{"compound": "manganese trichloride (MnCl3)", "space_group": "C2/c, no. 15", "method": "r2SCAN+U+rVV10", "shortest Mn–Cl bond length [Å]": 2.27}
{"compound": "Ca-Pt-Au compound Ca4Pt3Au", "space_group": "Pmm2, no. 25", "method": "r²SCAN", "shortest Pt–Au bond length [Å]": 2.78, "distance between nearest platinum atoms [Å]": 2.78, "shortest Ca–Pt bond length [Å]": 2.93}